At the DFT-r2SCAN level, ZnGe2Cl6 [P-31m, trigonal] shows a calculated least direct gap of 3.11 eV.
According to DFT-HSE06, InTaNF3 [Cmc21] has a calculated least direct gap of 1.94 eV, a calculated band gap with spin-orbit coupling of 1.93 eV, a density of 4.81 g/cm³ and an energy above competing phases of 178 meV/atom.
According to DFT-HSE06, zinc antimonite (ZnSb2O4) [P21/c, monoclinic] has a calculated least direct gap of 3.29 eV.
According to DFT-HSE06, SrAc2H4S2 [I4/mmm] has a calculated least direct gap of 2.86 eV.
According to r2SCAN+U+rVV10, delafossite copper(I) ferrite [R-3m, rhombohedral] has a calculated least direct gap of 1.51 eV.
At the HSE06+D3 level, Cs3AgZnGaSb3 [P21/m] (no spin) shows a calculated least direct gap of 1.11 eV and a density of 5.28 g/cm³.
According to DFT-HSE06, Ca2Mo3O8 [P63mc, hexagonal] has a calculated least direct gap of 2.78 eV, a calculated band gap with spin-orbit coupling of 2.78 eV, a density of 5.08 g/cm³ and an energy above competing phases of 20 meV/atom.
According to DFT-HSE06, HgAl2GeAs4 [I-42m] has a calculated least direct gap of 1.25 eV.
At the DFT-HSE06 level, CuCdMnPtO6 [Pmmm] shows a calculated least direct gap of 1.37 eV.
According to r2SCAN+U, manganese(II) orthogermanate (Mn2GeO4) [Fd-3m, cubic] has a calculated least direct gap of 1.52 eV.
According to HSE06+D3, Li2AgPS4 [Pmn21] has a calculated least direct gap of 3.75 eV, a density of 3.08 g/cm³ and an energy above competing phases of -6 meV/atom.
According to DFT-HSE06, Tl2Ba2Pb2Mg3Ge4S16 [I-42d, tetragonal] has a calculated least direct gap of 3.21 eV, a density of 4.39 g/cm³ and an energy above competing phases of 17 meV/atom.